Ba5Bi6O18 (C2/c) / r2SCAN meta-GGA / magnetization M 0.00 μB per atom
Zr4AlN2 (Cmcm) / r2SCAN meta-GGA / magnetization M 0.00 μB per atom
PbS3 (P2_1/m) / optB86b-vdW / magnetization M 0.00 μB per atom
BaLa4O6 (C2/m) / r2SCAN meta-GGA / magnetization M 0.00 μB per atom
rock-salt HgTe (Fm-3m) / r2SCAN+rVV10 / magnetization M 0.00 μB per atom
InSnS2 (P4/mmm) / r2SCAN+rVV10 / magnetization M 0.00 μB per atom
titanium(III) oxide (P2_1/c) / r2SCAN+U / magnetization M 0.00 μB per atom
BaCu2Ga2 (I4/mmm) / r2SCAN meta-GGA / magnetization M 0.00 μB per atom
Ta2WFe (Fm-3m) / r2SCAN meta-GGA (remark: the magnetic order is undecided) / magnetization M 0.00 μB per atom
phenakite-type Be2GeO4 / r2SCAN meta-GGA / magnetization M 0.00 μB per atom
Mn7Ni4Al5 (P4mm) / r2SCAN meta-GGA / magnetization M 0.07 μB per atom
CsDyS2 (R-3m) / r2SCAN+rVV10 (remark: 4f moments left out) / magnetization M 0.00 μB per atom
MnOsAl3 (I4mm) / r2SCAN meta-GGA / magnetization M 0.00 μB per atom
PbIn8O8 (Fm-3m) / r2SCAN meta-GGA / magnetization M 0.00 μB per atom
BaLa2Se2F4 (I4/mmm) / r2SCAN meta-GGA / magnetization M 0.00 μB per atom
ordered Mg0.25Cd0.75Au (Im-3m) / r2SCAN meta-GGA / magnetization M 0.00 μB per atom
RaSrGe (Pnma) / r2SCAN meta-GGA / magnetization M 0.00 μB per atom
Ba6V4SeS15 (R3m) / r2SCAN meta-GGA / magnetization M 0.00 μB per atom
Sb2As2Te5S (R3m) / rev-vdW-DF2 / magnetization M 0.00 μB per atom
Hf2TiInB4 (P-6m2) / DFT (PBEsol) / magnetization M 0.00 μB per atom
Er2HfS5 (C2/m) / r2SCAN+rVV10 (remark: 4f moments left out) / magnetization M 0.00 μB per atom
Li3Lu3Mo2O12 (Ia-3d) / r2SCAN+U / magnetization M 0.00 μB per atom
Ba5Pd4S (P4_2/mmc) / DFT (PBEsol) / magnetization M 0.00 μB per atom
LiYAlVN4 (I-4) / r2SCAN meta-GGA / magnetization M 0.00 μB per atom